| formula | symmetry | case | method | remark | result |
|---|---|---|---|---|---|
| HfSe3 | - | sheet | LDA | - | VBM depth below vacuum 5.5 eV |
| Zn2Ir4ZrHf | P4/mmm | neutral iridium vacancy defect (VIr), 32-atom cell, from the pure elements | HSE06 | doubtful: it includes the strain energy of another functional's geometry | formation enthalpy 2.1 eV |
| La2Zr2O7 | Fd-3m | Br substituting for O (next to 4 La), 1 in 28 | r2SCAN+rVV10 | - | total spin magnetic moment of the cell 1 μB; maximum local spin moment 0.097 μB |
| Zr2N2Se | P6_3/mmc | silicon-for-nitrogen substitution (SiN), 1 in 16 | r²SCAN | - | ΔE_sub 6.7 eV |
| Pb2Cd2P3Sb | C2 | - | r²SCAN | - | ρ 6.068 g/cc; average nearest-neighbor distance 2.622 Å; a 13.72 Å; length of lattice vector b 6.139 Å; c lattice constant 6.198 Å; lattice parameter β (conventional cell) 116.5 degrees |
| PrTiGe | P4/nmm | (100) surface, 4.0 Å film | PBEsol+U | doubtful | near-Fermi-level density of states (DOS, window half-width ≈ 0.2 eV) 0.881 states/eV per atom |
| SrTeO4 | Pbcn | - | r2SCAN+D3(BJ)-ATM | - | E_form -2.0 eV atom⁻¹ |
| Al2In5NP6 | P1 | germanium-for-phosphorus substitution (GeP) (site 3 of 6), 1 in 12 | PBEsol | - | ΔE_sub 1.9 eV |
| Rh8La3Sr | R3m | - | PBEsol | - | near-Fermi-level density of states (DOS, window half-width ≈ 0.4 eV) 0.831 states/eV per atom |
| VScSb (100) | Pnma | 10.7 Å film | PBEsol | - | surface energy σ 2.0 J/m^2 |
| Ga3Mg6Ba2 | P31m | neutral gallium vacancy defect (VGa), 33-atom cell | PBEsol | - | average nearest-neighbor outward relaxation at the defect site 0.086 Å; greatest distance moved by any host atom 0.377 Å |
| TaTi2Si6 | C222 | niobium-for-tantalum substitution (NbTa), 1 in 4 | r²SCAN | - | a 4.741 Å; length of lattice vector b 8.183 Å; c lattice constant 6.558 Å; mean dopant-site bond length (CN = 10) 2.687 Å; per-atom volume change ΔV/V_0 0.117 % |